DFT results

BLYP predicts that ZrMoSiGe in Pmm2 (on the lattice of ZrTiSiGe) has a density of states within about 0.2 eV of the Fermi level of 0.893 states/eV per atom.
RPBE gives Y2MnFePb2 in P-4m2 a density of states at the Fermi level of 0.855 states/eV per atom, a spin polarisation near the Fermi level of -61.03 % and a largest spin moment on one atom of 3.794 μB.